We ran HSE06@PBE on Sr3P4 in Fdd2 and found that its theoretical VBM–CBM gap is 1.5 eV. When MgCdS2O8 in Amm2 is calculated with LDA, the theoretical VBM–CBM gap is 3.5 eV. When beta-GaN(110) surface (6.4 Å film) is calculated with PBE0@PBE, the theoretical VBM–CBM gap is 3.5 eV. Measurements on bulk GaN (zincblende, F-43m) find a band gap of 3.3 eV (0 K). We ran PW91 on Cd2HgZn2Se3S2 in Cm and found that its theoretical VBM–CBM gap is 0.4 eV.